Relaxed structures from a DFT study of Mg on Si's site at the Si core of the 30° Shockley partial in SiC (F-43m)

They can include metastable forms and reference structures, such as a clean host or a free molecule. Learned potentials proposed many of the starting structures, and made any amorphous part.

The defect in the dipole's cell (C288MgSi287, charge +1, net moment 1 μB), relaxed in r2SCAN:
576
Lattice="16.4965 -15.1155 0.7512 15.6266 15.1155 -0.6638 0 0 12.3218" pbc="T T T"
C 9.608 7.23 -0.269
Si 20.334 5.353 -0.16
C 20.319 7.228 -0.17
Si 11.405 7.852 -0.188
Si 22.089 7.861 -0.228
C 11.423 9.747 -0.172
Si 13.27 2.825 -0.085
Si 18.609 2.833 -0.065
C 13.222 4.711 -0.138
C 18.569 4.715 -0.115
Si 15.001 5.338 -0.116
C 14.985 7.225 -0.131
Si 16.765 7.852 -0.127
C 16.771 9.738 -0.107
Si 13.22 10.371 -0.112
Si 18.548 10.363 -0.126
C 18.571 12.247 -0.077
Si 11.667 0.3 0.045
Si 16.932 0.312 0.047
C 16.85 2.197 -0.043
C 13.269 12.264 -0.047
Si 15.072 12.898 -0.027
C 9.975 -0.364 0.117
C 15.174 -0.32 0.06
C 13.5 -2.836 0.169
Si 9.988 -2.253 0.229
Si 20.633 -2.197 0.202
C 22.524 -5.328 0.327
Si 8.252 -4.816 0.364
Si 24.32 -4.674 0.399
C 8.274 -2.996 0.359
C 24.338 -2.737 0.356
C 6.463 -5.393 0.451
Si 4.708 -2.234 0.544
Si 26.214 -2.18 0.624
C 4.739 -0.338 0.654
Si 3.053 0.319 0.737
Mg 24.728 0.415 0.748
C 31.696 -0.322 0.835
C 26.559 -0.372 0.852
Si 29.945 0.313 0.877
C 3.24 2.211 0.908
Si 5.061 2.82 0.972
Si 26.554 2.886 1.114
C 5.099 4.714 1.058
C 26.553 4.772 1.157
Si 6.905 5.317 1.192
Si 8.707 7.87 1.245
C 7.37 -0.503 1.257
C 8.786 2.144 1.319
C 24.766 2.477 1.257
C 10.525 4.701 1.332
Si 22.989 5.39 1.295
C 22.983 7.254 1.298
Si 10.565 2.809 1.388
Si 21.254 2.86 1.422
C 15.901 4.711 1.433
C 21.23 4.735 1.375
Si 12.313 5.333 1.385
Si 17.672 5.342 1.423
C 12.304 7.225 1.366
C 17.656 7.224 1.409
Si 14.092 7.852 1.405
Si 19.429 7.853 1.38
C 14.106 9.742 1.427
C 19.43 9.732 1.397
Si 15.893 10.369 1.443
C 14.178 2.194 1.48
C 19.508 2.206 1.483
Si 15.946 2.826 1.484
C 15.936 12.259 1.501
Si 17.723 12.895 1.491
C 12.523 -0.326 1.624
C 17.841 -0.319 1.604
C 23.029 -0.307 1.624
Si 9.001 0.268 1.572
Si 14.276 0.309 1.591
Si 19.59 0.322 1.589
C 14.412 -12.904 1.676
Si 16.195 -12.272 1.661
C 16.235 -10.381 1.725
Si 18.022 -9.755 1.739
Si 16.22 -4.72 1.742
C 16.172 -2.834 1.696
Si 12.608 -2.211 1.709
Si 17.94 -2.205 1.697
Si 12.705 -9.735 1.769
C 12.692 -7.856 1.792
C 18.033 -7.863 1.765
Si 14.469 -7.231 1.763
Si 19.821 -7.24 1.804
C 14.446 -5.348 1.753
C 19.811 -5.346 1.788
Si 10.888 -4.735 1.814
Si 21.599 -4.716 1.84
C 10.854 -2.854 1.781
C 21.559 -2.824 1.783
Si 7.36 -2.304 1.839
Si 23.348 -2.144 1.824
C 23.415 -7.886 1.924
Si 9.135 -7.248 1.893
C 9.124 -5.382 1.906
C 25.218 -5.332 1.972
Si 5.575 -4.763 2.006
C 5.591 -2.893 2.033
Si 27.026 -4.736 2.111
Si 5.8 0.273 2.111
C 27.066 -2.847 2.186
Si 28.883 -2.211 2.252
C 2.196 -0.326 2.271
Si 0.451 0.315 2.317
C 29.031 -0.316 2.41
Si 27.283 0.327 2.409
C 5.991 2.153 2.503
C 27.39 2.222 2.623
Si 25.661 5.38 2.722
Si 7.818 2.743 2.782
Si 23.869 2.917 2.812
C 7.814 4.663 2.769
C 23.877 4.784 2.822
Si 9.606 5.319 2.845
C 9.608 7.228 2.812
C 13.218 4.706 2.944
Si 20.334 5.356 2.922
C 14.986 7.224 2.949
C 20.321 7.233 2.91
Si 11.404 7.851 2.893
Si 22.091 7.87 2.853
C 11.421 9.748 2.911
C 11.482 2.183 2.972
C 16.851 2.197 3.037
C 22.141 2.239 2.968
Si 13.263 2.819 2.998
Si 18.608 2.835 3.017
C 18.57 4.717 2.965
Si 14.999 5.336 2.965
Si 16.767 7.852 2.953
C 16.778 9.74 2.972
Si 13.218 10.37 2.968
Si 18.558 10.368 2.954
C 13.262 12.263 3.033
C 18.603 12.258 3.002
C 15.187 -0.322 3.138
Si 11.583 0.301 3.138
Si 16.937 0.312 3.127
Si 22.199 0.358 3.085
Si 15.061 12.897 3.054
C 17.065 -12.904 3.192
Si 13.542 -12.267 3.235
Si 18.861 -12.275 3.207
C 13.509 -2.842 3.249
Si 15.269 -2.207 3.223
C 9.791 -0.345 3.217
C 20.473 -0.307 3.171
C 13.571 -10.378 3.294
C 18.907 -10.384 3.281
Si 20.703 -9.765 3.339
Si 15.352 -9.749 3.275
C 15.355 -7.862 3.299
Si 11.802 -7.237 3.345
Si 17.137 -7.235 3.302
C 11.785 -5.361 3.339
C 17.12 -5.347 3.292
Si 13.551 -4.724 3.294
Si 18.9 -4.722 3.311
C 18.852 -2.832 3.262
Si 9.944 -2.22 3.314
Si 20.625 -2.197 3.284
C 10.03 -7.872 3.405
C 20.72 -7.867 3.358
Si 22.515 -7.245 3.437
C 22.517 -5.335 3.408
C 24.315 -2.764 3.431
C 6.455 -5.374 3.532
Si 8.217 -4.736 3.45
Si 24.311 -4.691 3.476
C 8.18 -2.82 3.45
Si 4.77 -2.243 3.619
Si 26.15 -2.206 3.699
C 4.952 -0.35 3.71
Si 3.153 0.303 3.8
C 26.305 -0.301 3.93
C 31.659 -0.322 3.919
Si 29.913 0.32 3.96
C 3.265 2.198 3.982
Si 5.076 2.809 4.045
C 5.105 4.708 4.131
Si 26.547 2.894 4.191
C 26.544 4.758 4.239
Si 24.734 0.508 4.264
C 24.769 2.304 4.337
Si 6.907 5.316 4.269
Si 8.708 7.869 4.326
C 8.752 2.126 4.418
C 10.517 4.692 4.415
Si 22.984 5.39 4.376
C 12.302 7.221 4.446
C 22.981 7.254 4.373
Si 10.552 2.795 4.476
Si 21.245 2.859 4.506
C 15.901 4.71 4.513
C 21.226 4.735 4.457
Si 12.309 5.328 4.466
Si 17.672 5.341 4.504
C 17.656 7.223 4.49
Si 14.091 7.849 4.485
Si 19.428 7.852 4.462
C 14.107 9.74 4.504
C 19.428 9.729 4.481
Si 15.894 10.368 4.52
C 14.181 2.194 4.559
C 19.5 2.208 4.567
Si 15.947 2.826 4.564
C 15.939 12.259 4.573
Si 17.727 12.896 4.561
Si 16.187 -12.269 4.742
C 12.531 -0.329 4.672
C 17.825 -0.319 4.689
C 23.175 -0.286 4.681
Si 14.28 0.308 4.654
Si 19.568 0.323 4.675
C 14.399 -12.901 4.76
C 16.231 -10.38 4.806
Si 18.018 -9.752 4.82
C 18.031 -7.861 4.846
Si 14.465 -7.232 4.845
C 14.444 -5.349 4.836
Si 16.217 -4.721 4.824
C 10.855 -2.86 4.836
C 16.168 -2.836 4.779
Si 12.608 -2.214 4.777
Si 17.934 -2.205 4.78
Si 8.93 0.261 4.824
Si 12.695 -9.737 4.851
C 12.689 -7.859 4.875
Si 19.82 -7.238 4.885
C 19.812 -5.344 4.869
Si 10.888 -4.739 4.881
Si 21.599 -4.714 4.921
C 21.566 -2.814 4.864
Si 23.354 -2.177 4.907
C 23.416 -7.888 5.003
Si 9.134 -7.251 4.954
C 9.125 -5.387 4.952
C 25.216 -5.332 5.051
Si 5.572 -4.768 5.098
C 5.579 -2.902 5.146
Si 7.338 -2.297 5.1
Si 27.021 -4.726 5.188
C 27.05 -2.82 5.257
Si 28.874 -2.214 5.328
C 2.207 -0.323 5.313
Si 0.456 0.316 5.368
Si 5.726 0.291 5.363
C 28.98 -0.315 5.476
Si 27.242 0.355 5.565
C 5.96 2.178 5.601
C 7.344 -0.491 5.68
C 27.372 2.235 5.711
Si 25.657 5.387 5.805
Si 7.799 2.759 5.873
Si 23.868 2.916 5.912
C 7.809 4.672 5.851
C 23.878 4.775 5.888
Si 9.605 5.321 5.926
C 9.608 7.23 5.892
Si 22.089 7.86 5.932
C 22.144 2.227 6.037
C 13.222 4.709 6.023
C 18.568 4.716 6.047
Si 15.001 5.338 6.044
Si 20.332 5.353 6.004
C 14.986 7.223 6.029
C 20.319 7.228 5.992
Si 11.404 7.853 5.97
Si 16.765 7.851 6.033
C 11.422 9.753 5.984
Si 13.221 10.371 6.044
Si 18.549 10.363 6.034
C 11.499 2.185 6.05
C 16.849 2.197 6.121
Si 13.27 2.824 6.077
Si 18.607 2.834 6.1
C 16.773 9.736 6.052
C 18.573 12.247 6.082
C 13.267 12.265 6.104
Si 15.071 12.897 6.128
C 15.171 -0.321 6.223
C 20.485 -0.307 6.218
Si 11.667 0.3 6.207
Si 16.928 0.312 6.211
Si 22.217 0.349 6.17
C 17.067 -12.904 6.264
Si 13.534 -12.262 6.319
Si 18.865 -12.276 6.28
C 13.499 -2.838 6.33
C 18.853 -2.832 6.341
Si 15.262 -2.206 6.305
C 9.975 -0.364 6.278
C 13.566 -10.376 6.376
C 18.908 -10.384 6.355
Si 20.705 -9.769 6.415
Si 15.349 -9.749 6.356
C 15.354 -7.862 6.38
C 20.722 -7.869 6.437
Si 11.798 -7.232 6.426
Si 17.136 -7.235 6.383
C 11.776 -5.353 6.421
C 17.12 -5.348 6.372
Si 13.546 -4.721 6.376
Si 18.9 -4.721 6.392
Si 9.988 -2.253 6.39
Si 20.624 -2.195 6.362
C 10.022 -7.858 6.485
Si 22.516 -7.246 6.516
C 22.518 -5.335 6.488
Si 8.253 -4.816 6.524
C 8.274 -2.997 6.519
C 24.317 -2.766 6.513
C 6.463 -5.393 6.611
Si 24.313 -4.692 6.559
Si 4.709 -2.234 6.703
Si 26.148 -2.181 6.799
C 4.741 -0.338 6.813
Si 3.057 0.319 6.894
C 31.68 -0.32 6.982
Si 29.927 0.321 7.027
C 26.291 -0.281 7.07
C 3.242 2.211 7.067
Si 5.062 2.821 7.132
C 5.1 4.714 7.219
Si 26.524 2.901 7.287
C 26.544 4.766 7.322
C 7.371 -0.503 7.418
C 24.748 2.348 7.418
Si 6.906 5.318 7.353
Si 8.709 7.87 7.407
C 8.786 2.144 7.48
Si 10.565 2.809 7.55
C 10.525 4.702 7.494
C 21.232 4.731 7.536
Si 12.313 5.333 7.545
Si 22.99 5.391 7.451
C 12.304 7.225 7.524
C 22.983 7.254 7.454
Si 19.429 7.854 7.542
C 14.178 2.195 7.642
C 19.511 2.206 7.647
Si 15.946 2.827 7.646
Si 21.259 2.853 7.585
C 15.9 4.711 7.595
Si 17.671 5.343 7.585
C 17.656 7.225 7.571
Si 14.092 7.851 7.564
C 14.107 9.742 7.584
C 19.43 9.732 7.558
Si 15.894 10.369 7.601
Si 17.725 12.895 7.647
C 23.083 -0.309 7.698
Si 9.002 0.268 7.733
Si 19.593 0.322 7.746
Si 24.724 0.528 7.742
C 15.938 12.26 7.655
C 14.402 -12.901 7.834
Si 16.191 -12.271 7.819
C 12.523 -0.326 7.786
C 17.843 -0.318 7.767
Si 14.276 0.31 7.754
C 16.232 -10.381 7.884
Si 18.02 -9.755 7.9
Si 12.693 -9.734 7.932
C 18.032 -7.864 7.926
Si 14.466 -7.231 7.924
C 14.445 -5.348 7.914
C 19.81 -5.347 7.949
Si 16.219 -4.72 7.904
C 10.855 -2.854 7.942
C 16.172 -2.834 7.857
C 21.555 -2.823 7.943
Si 12.608 -2.21 7.871
Si 17.939 -2.204 7.859
C 12.69 -7.856 7.953
Si 19.82 -7.24 7.965
Si 10.887 -4.735 7.975
Si 21.596 -4.716 8.001
Si 7.36 -2.304 7.999
Si 23.332 -2.167 7.971
C 23.416 -7.885 8.085
Si 9.136 -7.247 8.053
C 9.124 -5.382 8.067
C 25.221 -5.33 8.132
Si 5.575 -4.762 8.166
C 5.591 -2.893 8.194
Si 27.029 -4.729 8.266
C 27.069 -2.831 8.33
Si 5.801 0.274 8.271
Si 28.892 -2.217 8.405
C 2.199 -0.326 8.423
C 29.04 -0.321 8.545
Si 0.457 0.317 8.465
Si 27.315 0.33 8.629
C 5.992 2.154 8.663
C 27.383 2.227 8.787
Si 7.818 2.744 8.943
C 7.814 4.664 8.93
Si 25.663 5.389 8.888
Si 23.889 2.954 8.993
C 23.877 4.801 8.977
Si 9.607 5.32 9.006
C 9.608 7.229 8.973
Si 22.091 7.871 9.01
C 11.482 2.183 9.133
C 22.165 2.23 9.125
C 13.218 4.707 9.104
C 18.57 4.717 9.126
Si 14.999 5.337 9.126
Si 20.335 5.355 9.081
C 14.986 7.225 9.11
C 20.321 7.232 9.071
Si 11.405 7.851 9.05
Si 16.766 7.854 9.114
C 11.425 9.746 9.064
C 16.777 9.742 9.133
Si 13.221 10.369 9.125
Si 18.558 10.369 9.115
C 16.852 2.198 9.199
Si 13.263 2.82 9.159
Si 18.61 2.835 9.177
C 13.271 12.261 9.185
C 18.602 12.26 9.162
Si 15.069 12.897 9.209
C 17.067 -12.902 9.346
C 15.19 -0.321 9.3
C 20.498 -0.308 9.317
Si 11.583 0.302 9.299
Si 16.939 0.313 9.288
Si 22.231 0.345 9.255
Si 13.539 -12.261 9.397
Si 18.863 -12.274 9.365
C 18.909 -10.382 9.44
Si 15.351 -9.747 9.435
C 13.511 -2.841 9.41
C 18.856 -2.83 9.423
Si 15.27 -2.206 9.385
Si 20.631 -2.196 9.447
C 9.79 -0.344 9.379
C 13.569 -10.374 9.454
Si 20.705 -9.763 9.499
C 15.356 -7.86 9.46
C 20.723 -7.864 9.519
Si 11.804 -7.233 9.507
Si 17.138 -7.233 9.463
C 11.786 -5.358 9.5
C 17.121 -5.345 9.453
Si 13.552 -4.722 9.455
Si 18.902 -4.72 9.473
Si 9.944 -2.22 9.475
C 10.032 -7.866 9.566
Si 22.518 -7.24 9.597
C 22.523 -5.327 9.568
Si 8.218 -4.735 9.61
Si 24.32 -4.679 9.637
C 8.18 -2.819 9.611
C 24.334 -2.743 9.586
C 6.455 -5.373 9.692
Si 4.769 -2.242 9.78
Si 26.194 -2.192 9.877
C 4.951 -0.35 9.871
Si 3.152 0.304 9.958
C 31.686 -0.323 10.062
Si 29.952 0.322 10.106
Si 24.805 0.529 10.104
C 3.264 2.199 10.141
C 26.452 -0.319 10.166
Si 5.076 2.81 10.205
C 5.106 4.709 10.292
Si 26.555 2.905 10.372
C 26.555 4.771 10.404
Si 6.908 5.318 10.43
C 24.791 2.344 10.509
Si 22.983 5.403 10.526
C 22.981 7.262 10.534
Si 8.709 7.873 10.487
C 8.752 2.126 10.579
Si 10.551 2.796 10.637
C 10.517 4.693 10.576
C 21.23 4.733 10.614
Si 12.309 5.329 10.627
C 12.302 7.222 10.606
Si 14.09 7.851 10.646
Si 19.428 7.852 10.622
C 19.427 9.73 10.642
C 14.181 2.195 10.719
C 19.508 2.207 10.724
Si 15.948 2.827 10.724
Si 21.257 2.854 10.661
C 15.901 4.711 10.674
Si 17.673 5.342 10.665
C 17.655 7.224 10.651
C 14.106 9.742 10.666
Si 15.893 10.37 10.682
C 15.937 12.261 10.735
Si 17.726 12.897 10.722
C 12.532 -0.328 10.833
C 17.836 -0.318 10.847
Si 14.281 0.309 10.815
Si 19.582 0.323 10.826
C 14.41 -12.898 10.911
Si 16.193 -12.267 10.899
C 16.172 -2.834 10.94
Si 12.609 -2.212 10.937
Si 17.939 -2.204 10.94
C 23.24 -0.256 10.851
C 16.235 -10.377 10.965
Si 12.701 -9.731 11.014
Si 18.022 -9.749 10.98
C 12.694 -7.853 11.036
C 18.035 -7.858 11.006
Si 14.469 -7.229 11.006
Si 19.824 -7.234 11.045
C 14.447 -5.346 10.997
C 19.818 -5.339 11.03
Si 10.889 -4.737 11.042
Si 16.22 -4.719 10.985
C 10.856 -2.858 10.997
C 21.581 -2.803 11.023
Si 8.929 0.261 10.985
Si 9.136 -7.246 11.114
C 9.126 -5.383 11.113
Si 21.607 -4.704 11.081
Si 23.376 -2.149 11.064
C 23.417 -7.885 11.163
C 25.221 -5.325 11.213
Si 5.572 -4.768 11.259
Si 27.032 -4.736 11.347
C 5.578 -2.902 11.307
Si 7.337 -2.297 11.261
C 27.082 -2.853 11.411
Si 28.901 -2.212 11.487
C 2.209 -0.323 11.474
Si 0.46 0.316 11.53
Si 5.723 0.291 11.525
C 29.092 -0.32 11.618
Si 27.36 0.312 11.704
C 7.342 -0.491 11.842
C 5.958 2.178 11.762
C 27.407 2.223 11.866
Si 7.798 2.759 12.033
Si 23.879 2.942 12.048
C 7.808 4.672 12.012
C 23.876 4.805 12.048
Si 25.663 5.393 11.963
Si 9.604 5.321 12.087
C 11.499 2.185 12.211
C 22.15 2.236 12.201
Si 22.213 0.355 12.349
C 17.069 -12.903 12.424
Si 18.866 -12.275 12.441
C 20.487 -0.31 12.378
Si 13.55 -12.263 12.478
C 13.577 -10.374 12.535
C 18.91 -10.383 12.516
Si 15.356 -9.747 12.516
C 15.359 -7.86 12.541
Si 17.139 -7.233 12.544
C 17.123 -5.346 12.533
Si 13.548 -4.72 12.536
C 18.858 -2.831 12.501
Si 15.264 -2.205 12.465
Si 20.707 -9.767 12.576
C 10.024 -7.851 12.646
C 20.724 -7.866 12.598
Si 11.801 -7.229 12.587
C 11.777 -5.351 12.582
Si 18.903 -4.72 12.552
Si 22.519 -7.241 12.677
